MgCd2Zn3O6 (Pm) by DFT-PBE (remark: doubtful: the cell and its end members may not have kept one structure) => mixing enthalpy with respect to Pm MgZnO2 and Pm CdZnO2 42.97 meV per atom